DFT-r2SCAN run on Nb2WVC4 (Cm, no. 8) finished: density of states within about 0.2 eV of the Fermi level = 0.596 states/eV per atom
DFT-r2SCAN run on Al2SnSe (I-42d, no. 122), +3% biaxial strain in the (110) plane finished: energy relative to the unstrained cell = 16.09 meV/atom, mean in-plane stress, positive in tension = 3.065 GPa
DFT-HSE06 run on CaLaPd2Sb2 (P-3m1, no. 164) finished: computed band gap = 0.0 eV
DFT-HSE06 run on Sc4CSe3 (Cmmm) finished: formation energy = -1.6 eV per atom
DFT-r2SCAN run on InBNP (R3m, no. 160), at 5 GPa finished: lowest optical phonon at the zone centre (negative if imaginary) = 145.2 cm⁻¹
DFT-HSE06 run on Rb4HClBr2 (P2/m, no. 10) finished: volume = 38 Å³ per atom
CHGNet 0.3.0+D3(BJ) (machine-learned potential) run on InGa3P3As (R3m) finished: lowest optical phonon at the zone centre (negative if imaginary) = 21.04 cm⁻¹
evGW0@PBEsol run on ZnAl2Te4 (P-42m) finished: computed smallest direct gap = 2.387 eV